DFT results

compound; space group; functional; elastic tensor component C44 [GPa]; VRH Poisson's ratio; longitudinal sound speed in the polycrystalline material [km s⁻¹]; isotropic aggregate V_S [km s⁻¹]; Debye temperature from elastic wave velocities [K]
tetragonal Y2Ni3AlGe4; P-4m2, #115; GGA-PBEsol; 60.44; 0.322; 5.237; 2.683; 354.8